| Formula | Space group | System | experimental value | Theory | Result |
|---|---|---|---|---|---|
| YRhOsS5 | P2 | no spin | - | r2SCAN+rVV10 | theoretical density 6.27 g/cm³; cohesive energy 5.26 eV atom⁻¹; density of states at the Fermi energy 0.069 per eV per atom |
| orthorhombic ZnW2O6 | No. 31 | - | - | r2SCAN+U | volume per atom 11.6 Å^3/atom |
| orthorhombic (ClO2F)(ClOF3) | No. 62 | - | - | DFT-HSE06 | calculated bandgap energy 5.02 eV |
| Ni4Pd4Te | I4/mmm | - | - | DFT-r2SCAN | formation energy per atom 0.02 eV atom⁻¹ |
| tetragonal Bi2Mg8Te5 | No. 119 | - | - | r2SCAN+rVV10 | bulk modulus K 38 GPa |
| VCr2P3 | P63/mcm | (11-22) surface | - | DFT-r2SCAN | E_surf 1.51 J/m² |
| monoclinic Fe6AlTi4O16(AsO4) | No. 5 | - | - | DFT-HSE06 | mean altermagnetic spin-splitting energy calculated with the HSE06 hybrid functional 0.207 eV |
| BaMgZnP2 | Pnma | - | - | DFT-r2SCAN | formation energy per atom -0.95 eV atom⁻¹ |
| tetragonal CuN3 | No. 141 | - | CuN3 (I41/a): density = 3.26 g/cm³ (293 K) | r2SCAN+rVV10 | theoretical density 3.85 g/cm³; formation energy with respect to competing phases 598 meV/atom; cohesive energy 4.07 eV atom⁻¹ |
| Ca2Ru2O7 | Fd-3m | - | - | DFT-HSE06 | calculated bandgap energy 0.84 eV |
| orthorhombic Sr3NiO5 | No. 62 | - | - | r2SCAN+U | theoretical density 5.17 g/cm³; formation energy with respect to competing phases 107 meV/atom |
| orthorhombic Li3Mg2Ni2RuO8 | No. 35 | - | - | r2SCAN+U | theoretical density 4.79 g/cm³; formation energy with respect to competing phases 31 meV/atom |
| orthorhombic ZrTiCr2Ge2 | No. 26 | - | - | DFT-r2SCAN | maximum local magnetic moment 2.83 μB; magnetization 0.04 T; absolute value of the spin polarization at E_F 1 % |
| monoclinic SiAs2S5 | No. 13 | - | - | r2SCAN+rVV10 | volume per atom 26.2 Å^3/atom |
| monoclinic ScTa3 | No. 12 | - | - | DFT-r2SCAN | theoretical density 12.35 g/cm³; formation energy with respect to competing phases 48 meV/atom; cohesive energy 6.93 eV atom⁻¹; density of states at the Fermi energy 1.16 per eV per atom |
| NbNiC | P4/mmm | double counting: fixed, bands: pbesol, kelvin: 600 | - | PBEsol+DMFT at 600 K with a fixed double counting | DMFT magnetic-ion character of the band-edge states (lesser of the two edge values, 0 if there is no gap or a broad band defines it) 0.00 % |
| monoclinic Na2ZrS3 | No. 12 | - | - | DFT-HSE06 | volume per atom 21.1 Å^3/atom |
| orthorhombic SrBr2 | No. 61 | - | - | DFT-r2SCAN | G-modulus 11 GPa; Young's modulus E 29 GPa |
| tetragonal La2ZnO4 | No. 129 | - | - | DFT-r2SCAN | volume per atom 14.4 Å^3/atom |
| monoclinic MgPd3Au | No. 15 | - | - | DFT-r2SCAN | theoretical density 11.46 g/cm³; formation energy with respect to competing phases 10 meV/atom; cohesive energy 3.92 eV atom⁻¹; density of states at the Fermi energy 0.35 per eV per atom |
| triclinic Ag2CuSO3F4 | No. 1 | start: HSE06 | - | derived from spin-polarised G0W0@HSE06 | ΔE_g (G₀W₀ − HSE06) 1.76 eV |
| rhombohedral CaAs2O6 | No. 146 | - | - | DFT-r2SCAN | theoretical density 4.29 g/cm³; formation energy with respect to competing phases 136 meV/atom; cohesive energy 4.56 eV atom⁻¹ |
| trigonal Pd2AuGaO5 | No. 164 | - | - | DFT-r2SCAN | volume per atom 12.1 Å^3/atom |
| trigonal SrRu3O9 | No. 164 | - | - | DFT-r2SCAN | maximum local magnetic moment 1.07 μB; magnetization 0.00 T; absolute value of the spin polarization at E_F 0.00 %; energy by which FM order is favored over the best competing order -151 meV per magnetic atom |